First-principles data

O vacancy with added 2 F near the interface of SiO2 on relaxed Si0.5Ge0.5(001), in the amorphous SiO$_{2}$, 0.0 Å away from interface 1 by DFT (r2SCAN) (remark: one site in one model; not checked against measurements) → binding energy (positive if bound) relative to 2 separate atoms of interstitial F 8.8 Å into the Si0.5Ge0.5 (Fermi level at the VBM of Si0.5Ge0.5) 3.78 eV, binding energy (positive if bound) relative to 2 separate atoms of interstitial F 8.8 Å into the Si0.5Ge0.5 (Fermi level at mid-gap of Si0.5Ge0.5) 4.21 eV, binding energy (positive if bound) relative to 2 separate atoms of interstitial F 8.8 Å into the Si0.5Ge0.5 (Fermi level at the CBM of Si0.5Ge0.5) 3.62 eV
gas-phase dissociative ionization e⁻ + PMe2(NEtMe) → PMe(NEtMe)⁺ + CH3 + 2 e⁻ by PBE0-D3(BJ)//ωB97X-D3(BJ) (remark: not checked against measurements) → thermodynamic energy threshold E$_{thr}$ at 0 K 9.06 eV